GFN1-xTB (tight binding) predicts that RePt₉ [P6̄m2] (remark: doubtful: it relaxed to a cell whose proportions differ from the given one's by over 8%) has a volume of 17.4 Å³/atom.
PBE+U predicts that CuFePO4 [Pnma] has a volume of 13.8 Å³/atom.
PBE+D3 gives 4H-SnS2 [P63mc] (-1.6% biaxial strain in the (0001) plane) a volume of 22.8 Å³/atom.
PBEsol predicts that Pb₂MnS₃ [C2/m] (+0.8% biaxial strain in the (100) plane) has a volume of 22.4 Å³/atom.
Stillinger-Weber (force field) gives Zn₄SSe₂Te [I4̄] an elastic constant C44 of 38.85 GPa.
WC gives La₂CoVS₆ [P4/mmm] (remark: doubtful) a magnetic moment of 0.16 μB/atom.
revPBE+D3(BJ) gives B₃As₂Sb [Imm2] (on the lattice of B3P2Sb) a calculated band gap of 0.77 eV.
PBEsol predicts that titanium orthosilicate [P2] has a shortest distance from O to its first shell of neighbours of 1.626 Å and a longest distance from O to its first shell of neighbours of 1.813 Å.
LDA gives ZnB₄Ge [Pmmm] (at 6 GPa) a density of states within about 0.2 eV of the Fermi level of 0.186 states/eV per atom.
SCAN gives KScSn₂O₆ [Amm2] (remark: doubtful: it includes the strain energy of another functional's geometry) a formation energy of -2.19 eV/atom.
PBE gives Sc₂AlN₃ [P3̄m1] a volume of 10.5 Å³/atom.
r2SCAN predicts that ZnS₃ [Pmm2] (on the lattice of MgS3) has a calculated band gap of 0.00 eV.
PBE+rVV10L gives δ-hafnium nitride (remark: without LO-TO splitting) a highest zone-center phonon of 495 cm-1.
r²SCAN+D3(BJ)+SOC gives Ga4TeSeS2 [P3m1] a volume of 24.4 Å³/atom.
SevenNet-l3i5 (machine-learned potential) gives CoWP [Pnma] (+0.5% biaxial strain in the (001) plane) an energy relative to the unstrained cell of 0.554 meV/atom and a mean in-plane stress, positive in tension of 1.437 GPa.
r2SCAN predicts that tungsten dinitride [P6̄m2] (+2% uniaxial strain along [1-100], other dimensions held) has an energy relative to the unstrained cell of 7.069 meV/atom and a uniaxial stress, positive in tension of 11.65 GPa.